1. Ag2InSnSb2 (R3m), -2.25% uniaxial strain along [0001]: HSEsol calculated band gap 0.00 eV
2. Li₂TlAsBr₆ (R3̄), at the lattice parameters of Li₂TlSbBr₆: DD-r²SCANH calculated band gap 4.22 eV